Computed values

the reaction Si(CH3)3(OC(CH3)(CHC(CH3)(O)))* → acac* + Si(CH3)3* on Pt(111), acac: acetylacetonate / harmonic transition-state theory on r²SCAN+rVV10//rev-vdW-DF2 (remark: the same calculation in rev-vdW-DF2 missed its lab check on barriers) / log10 of the forward rate constant in s⁻¹ (200 °C) -1.2 / log10 of the forward rate constant in s⁻¹ (300 °C) 1.0 / log10 of the forward rate constant in s⁻¹ (400 °C) 2.6 / log10 of the backward rate constant in s⁻¹ (300 °C, per site at unit coverages) 0.1 / log10 of the reaction probability per collision from the gas (300 °C) 0.0
surface reaction CH3CH2OH* → CH3CH2O* + H* over Ru(0001) at a Me-amd coverage of 3.1 per nm², 1.59 nm² cell, Me-amd: N,N'-dimethylacetamidinate / harmonic transition-state theory on optB88-vdW//rev-vdW-DF2 (remark: the same calculation in rev-vdW-DF2 missed its lab check on clean surfaces' barriers) / log10 of the forward rate constant in s⁻¹ (200 °C) 5.6 / log10 of the forward rate constant in s⁻¹ (300 °C) 6.7 / log10 of the forward rate constant in s⁻¹ (400 °C) 7.5 / log10 of the backward rate constant in s⁻¹ (300 °C, per site at unit coverages) 4.9
Rh(acac)3* + O* → Rh(acac)2* + CH3C(O)2CHC(CH3)O* on Rh(100), acac: acetylacetonate / harmonic transition-state theory on optB88-vdW//rev-vdW-DF2 (remark: the same calculation in rev-vdW-DF2 missed its lab check on barriers; the path may rise further; only an estimate, as no saddle converged) / log10 of the forward rate constant in s⁻¹ (200 °C, per site at unit coverages) 4.2 / log10 of the forward rate constant in s⁻¹ (300 °C, per site at unit coverages) 5.7 / log10 of the forward rate constant in s⁻¹ (400 °C, per site at unit coverages) 6.7 / log10 of the backward rate constant in s⁻¹ (300 °C, per site at unit coverages) -2.1
AlH2I* → AlH2* + I* on Al/Cu-terminated θ-CuAl2(101) / harmonic transition-state theory on r²SCAN+rVV10//rev-vdW-DF2 (remark: the same calculation in rev-vdW-DF2 missed its lab check on barriers; the saddle has no imaginary mode on a rigid slab) / log10 of the forward rate constant in s⁻¹ (200 °C) 13.0 / log10 of the forward rate constant in s⁻¹ (300 °C) 13.1 / log10 of the forward rate constant in s⁻¹ (400 °C) 13.1 / log10 of the backward rate constant in s⁻¹ (300 °C, per site at unit coverages) 10.4 / log10 of the reaction probability per collision from the gas (300 °C) 0.0
ALD surface step Ir(CH2CHCH2)(CO)3* + O* → Ir(CH2CHCH)(CO)3* + OH* on Ir(111) with 7.4 nm⁻² of preadsorbed O, lateral cell area: 1.61 nm² / harmonic transition-state theory on RPBE//rev-vdW-DF2 (remark: a ligand is bound by another atom than usual; an adsorbed state may be short-lived; the barrier may be far too high, as the path may not begin at the reactant's lowest pose; may be too fast, as any rise to the separated fragments isn't counted) / log10 of the forward rate constant in s⁻¹ (200 °C, per site at unit coverages) -4.3 / log10 of the forward rate constant in s⁻¹ (300 °C, per site at unit coverages) -1.1 / log10 of the forward rate constant in s⁻¹ (400 °C, per site at unit coverages) 1.1
the reaction SiH3CH3* → CH3* + SiH3* on Ru/Si-terminated CsCl-type RuSi(110) precovered with 14.4 Si per nm², 0.97 nm² cell / harmonic transition-state theory on r²SCAN+rVV10//rev-vdW-DF2 (remark: the same calculation in rev-vdW-DF2 missed its lab check on clean surfaces' barriers) / log10 of the forward rate constant in s⁻¹ (200 °C) -10.7 / log10 of the forward rate constant in s⁻¹ (300 °C) -6.8 / log10 of the forward rate constant in s⁻¹ (400 °C) -4.1 / log10 of the reaction probability per collision from the gas (300 °C) -19.2
reaction MoCp(CO)2(NO)* → MoCp(CO)(NO)* + CO* on Mo(321) precovered with 10.8 O per nm², lateral cell area: 1.67 nm² / harmonic transition-state theory on optB88-vdW//rev-vdW-DF2 (remark: the same calculation in rev-vdW-DF2 missed its lab check on clean surfaces' barriers; may be too fast, as any rise to the separated fragments isn't counted) / log10 of the forward rate constant in s⁻¹ (200 °C) 3.9 / log10 of the forward rate constant in s⁻¹ (300 °C) 5.5 / log10 of the forward rate constant in s⁻¹ (400 °C) 6.6 / log10 of the reaction probability per collision from the gas (300 °C, if the layer doesn't block it) 0.0
AlH(ads) → Al(ads) + H(ads) on NiAl(100) (Al termination) / harmonic transition-state theory on RPBE//rev-vdW-DF2 / log10 of the forward rate constant in s⁻¹ (200 °C) 7.0 / log10 of the forward rate constant in s⁻¹ (300 °C) 8.1 / log10 of the forward rate constant in s⁻¹ (400 °C) 8.8 / log10 of the backward rate constant in s⁻¹ (300 °C, per site at unit coverages) 7.0
Al–Br bond scission in adsorbed Al(N(CH3)2)Br on Al-terminated D023-ZrAl3(110), giving Al(N(CH3)2)* + Br* / harmonic transition-state theory on rev-vdW-DF2 (remark: this method missed its lab check on barriers) / log10 of the forward rate constant in s⁻¹ (200 °C) 7.2 / log10 of the forward rate constant in s⁻¹ (300 °C) 8.1 / log10 of the forward rate constant in s⁻¹ (400 °C) 8.8 / log10 of the backward rate constant in s⁻¹ (300 °C, per site at unit coverages) 11.4
surface step Ni(CO)4(ads) → Ni(CO)3(ads) + CO(ads) on Ni/Si-terminated NiSi(111) with a preadsorbed N(CH3)2 coverage of 2.6 nm⁻², lateral cell area: 1.16 nm² / harmonic transition-state theory on optB88-vdW//rev-vdW-DF2 (remark: the same calculation in rev-vdW-DF2 missed its lab check on clean surfaces' barriers; the layer rearranges into a higher form than its reference, and a lower one may exist; may be too fast, as any rise to the separated fragments isn't counted) / log10 of the forward rate constant in s⁻¹ (200 °C) 6.0 / log10 of the forward rate constant in s⁻¹ (300 °C) 6.6 / log10 of the forward rate constant in s⁻¹ (400 °C) 7.1
the reaction NiCl2* + H* → NiCl* + HCl* on Si-terminated NiSi2(111) precovered with 7.8 H per nm², 1.15 nm² cell / harmonic transition-state theory on rev-vdW-DF2 (remark: this method missed its lab check on clean surfaces' barriers; the layer rearranges into a higher form than its reference, and a lower one may exist; it may split as it lands) / log10 of the forward rate constant in s⁻¹ (200 °C, per site at unit coverages) 2.6 / log10 of the forward rate constant in s⁻¹ (300 °C, per site at unit coverages) 4.5 / log10 of the forward rate constant in s⁻¹ (400 °C, per site at unit coverages) 5.8
MoO(OH)Br2* + H* → MoOBr2* + H2O* reaction on the tetragonal polymorph of MoSi2, (110) surface, Mo/Si-terminated / harmonic transition-state theory on optB88-vdW//rev-vdW-DF2 (remark: the same calculation in rev-vdW-DF2 missed its lab check on barriers; the saddle is only one stage's, and another may be higher; DFT didn't follow the whole path) / log10 of the forward rate constant in s⁻¹ (200 °C, per site at unit coverages) -7.2 / log10 of the forward rate constant in s⁻¹ (300 °C, per site at unit coverages) -3.7 / log10 of the forward rate constant in s⁻¹ (400 °C, per site at unit coverages) -1.2 / log10 of the backward rate constant in s⁻¹ (300 °C, per site at unit coverages) 1.2
the reaction IrF6* + H* → IrF5* + HF* on Si-terminated IrSi(011) (axes b < a < c) precovered with 10.2 H per nm², 1.57 nm² cell / harmonic transition-state theory on r²SCAN+rVV10//rev-vdW-DF2 (remark: the same calculation in rev-vdW-DF2 missed its lab check on clean surfaces' barriers; the barrier may be too low, as DFT didn't follow the whole path; DFT didn't follow the whole path; may be too fast, as any rise to the separated fragments isn't counted; further bonds break past the saddle) / log10 of the forward rate constant in s⁻¹ (200 °C, per site at unit coverages) -6.1 / log10 of the forward rate constant in s⁻¹ (300 °C, per site at unit coverages) -2.5 / log10 of the forward rate constant in s⁻¹ (400 °C, per site at unit coverages) 0.0
CH3CH2CCHCCHCH(ads) → CH3CHCCHCCHCH(ads) + H(ads) on CoSi2(110) with mixed Co/Si termination / harmonic transition-state theory on RPBE//rev-vdW-DF2 / log10 of the forward rate constant in s⁻¹ (200 °C) 7.4 / log10 of the forward rate constant in s⁻¹ (300 °C) 8.3 / log10 of the forward rate constant in s⁻¹ (400 °C) 9.0 / log10 of the backward rate constant in s⁻¹ (300 °C, per site at unit coverages) 9.4
reaction Co(CH3C(CH2)CH3)(tmeda)Cl* → Co(tmeda)Cl* + CH3C(CH2)CH3* on Al/Co-terminated CoAl(110), tmeda: tetramethylethylenediamine / harmonic transition-state theory on rev-vdW-DF2 (remark: this method missed its lab check on barriers; a bond is so stretched that an adsorbate may be little more than its pieces) / log10 of the forward rate constant in s⁻¹ (200 °C) 5.8 / log10 of the forward rate constant in s⁻¹ (300 °C) 7.5 / log10 of the forward rate constant in s⁻¹ (400 °C) 8.6
Me-amd loss from adsorbed Al(Me-amd)Cl2 on Al-terminated Ni2Al3(10-11), giving adsorbed AlCl2 and adsorbed Me-amd, Me-amd: N,N'-dimethylacetamidinate / harmonic transition-state theory on r²SCAN+rVV10//rev-vdW-DF2 (remark: the same calculation in rev-vdW-DF2 missed its lab check on barriers; the barrier may be far too high, as the path may not begin at the reactant's lowest pose) / log10 of the forward rate constant in s⁻¹ (200 °C) 7.1 / log10 of the forward rate constant in s⁻¹ (300 °C) 8.4 / log10 of the forward rate constant in s⁻¹ (400 °C) 9.3 / log10 of the backward rate constant in s⁻¹ (300 °C, per site at unit coverages) 9.2 / log10 of the reaction probability per collision from the gas (300 °C) 0.0